Calculated properties

Calculations on cadmium phosphorus triselenide (space group R-3, no. 148) with r2SCAN+rVV10 yield a shear modulus of 16 GPa and a modulus of elasticity in tension of 41 GPa.

Calculations on Sr3MnTi2O9 (space group P-3m1) with DFT-HSE06 yield a calculated smallest valence-to-conduction band separation at the same k-point of 3.48 eV and a calculated SOC-corrected band gap of 3.37 eV.

With DFT-r2SCAN, we obtain for Ba₂La₂Se₅ (space group Cmcm, no. 63) an atomic volume of 34 Å³/atom.

With DFT-r2SCAN, we obtain for the (010) surface of EuMg₂Ag (space group Cmcm, no. 63) (remark: on (010), N next to Eu, H to Eu and Mg) a NH₃ dissociation barrier relative to the adsorbed molecule at the r2SCAN level of 0.96 eV, a r2SCAN activation energy for NH₃ dissociation from the gas phase of 0.21 eV and a r²SCAN transition state energy for dissociative chemisorption of NH₃ of 0.208 eV.

Calculations on the (11-1) surface of Nd₈Cr₇IrO₂₄ (space group P-1, no. 2) with r2SCAN+U (remark: may be polar) yield an E_surf of 1.8 J/m2.

With r2SCAN+rVV10, we obtain for the (01-11) surface of Nb₃TeBr₃Cl₄ (space group P3m1, no. 156) (remark: may be polar) an E_surf of 0.4 J/m2.

With DFT-r2SCAN, we obtain for CrWO₄ (space group Cmmm, no. 65) (remark: without spin-orbit coupling) a calculated Eg of 0.1 eV.

With DFT-PBEsol, we obtain for the (001) surface of CaLa4N4 (space group I4/m) a vacuum work function of 2.2 eV.